| formula | case | functional | remark | result |
|---|---|---|---|---|
| clean Ru(0001) surface | reaction HfCp(NMe2)3 → C11H22HfN3* + H* (by C-H scission; HfCp(NMe2)3 = (cyclopentadienyl)tris(dimethylamido)hafnium) at a full inhibitor layer of 1,3-dimethylimidazol-2-ylidene (bound by IMe → C5H7N2* + ½ H2; 3.8 per nm²), less one molecule per cell,, 1.57 nm² cell | optB88-vdW//r²SCAN+rVV10 | not checked against measurements; a product has no bond to the surface, and might desorb | reaction energy from the separated reactants to the adsorbed products -0.09 eV |
| reaction MoCp(CO)2* → Mo(CO)2* + (Cp)* on Mo(110) | - | optB88-vdW//rev-vdW-DF2 | this method puts whole depositions too far uphill | ΔEr (each adsorbed species calculated separately) 0.70 eV |